According to PBEsol + Landauer transport, Ti on the Si site at the (011) twin boundary in MnP-type NiSi (1.51 solute atoms per nm²) (remark: the same calculation in r2SCAN missed its lab check on pure metals' clean boundaries; the solute hardly binds there; the solute's site lies off the boundary plane; may not be converged) has a specific resistance added to the clean boundary's of 0.060 fΩ m², a specific resistance of 1.84 fΩ m², a mean electron reflection probability of 51.2 % and a Landauer conductance per area of 0.2781 ×10¹⁵ S/m². According to PBEsol with spin–orbit coupling + Landauer transport, the bcc W Σ3 (112)[1-10] coherent twin boundary with Al at the boundary (substituting for W, 1.36 solute atoms per nm²) (remark: the same calculation in r2SCAN missed its lab check on pure metals' clean boundaries; the functionals differ widely on the added resistance; may not be converged) has a specific resistance added to the clean boundary's of 0.1 fΩ m², a specific resistance of 1.29 fΩ m², a mean electron reflection probability of 50.3 % and a Landauer conductance per area of 0.3888 ×10¹⁵ S/m². According to r2SCAN + Landauer transport, Ni substituting for Al at the (112)[1-10] symmetric tilt grain boundary in θ-CuAl2 (1.21 solute atoms per nm²) (remark: this method missed its lab check on pure metals' clean boundaries; may include another fault beside the boundary; a lower structure may exist; may not be converged) has a specific resistance added to the clean boundary's of 0.106 fΩ m², a specific resistance of 0.694 fΩ m², a mean electron reflection probability of 40.8 % and a Landauer conductance per area of 0.5884 ×10¹⁵ S/m². According to PBEsol + Landauer transport, Mg at the Σ11 [1-10] symmetric tilt grain boundary with (332) boundary plane in fcc Al (substituting for Al, 2.67 solute atoms per nm²) (remark: the same calculation in r2SCAN missed its lab check on pure metals' clean boundaries; may not be converged) has a specific resistance added to the clean boundary's of 0.008 fΩ m², a specific resistance of 0.319 fΩ m², a mean electron reflection probability of 31.8 % and a Landauer conductance per area of 0.9986 ×10¹⁵ S/m². According to PBEsol + Landauer transport, S solute at a symmetric Σ11 (113)/[1-10] tilt boundary in BCC Mo (interstitial, 3.04 solute atoms per nm²) (remark: the same calculation in r2SCAN missed its lab check on pure metals' clean boundaries; the solute changed the boundary's structure; may not be converged) has a specific resistance added to the clean boundary's of 0.281 fΩ m², a specific resistance of 1.10 fΩ m², a mean electron reflection probability of 58.0 % and a Landauer conductance per area of 0.5283 ×10¹⁵ S/m².